First-principles data

Task: estimate the rev-vdW-DF2 result for the band of the C-C stretch of CH3 bonded to C (mixed with the wag of CH2 bonded to C and Si; one mode per cell) at the reacting site after the step Si-H* + Si(nPr)(OMe)3 → Si-Si(nPr)(OMe)2* + MeOH on H/Si(100)-(2×1) at 1 ML coverage (one H on each dimerized Si) (lateral cell size 1.2 nm²) (remark: not checked against measurements; the product may have lower forms).
Answer: IIR per cell (E ⊥ surface) 0.0 km/mol

Q: What does PBEsol give for the band of the antisymmetric deformation of CH3 bonded to N (4 modes per cell) at the reacting site after the step O-H* + O-Hf(C5H5)(NMe2)2* → (O)2Hf(C5H5)(NMe2)* + HNMe2 (earlier: HfCp(NMe2)3 binds at O-H and loses NMe2 as HNMe2) on OH-terminated amorphous SiO2 (4.1 OH nm⁻²) (lateral cell size 1.5 nm²) (remark: not checked against measurements; one small patch, and a learned potential made the glass; the product may have lower forms; rough, from few k-points)?
A: The integrated IR absorption intensity per cell, summed over both in-plane polarisations is 34 km/mol.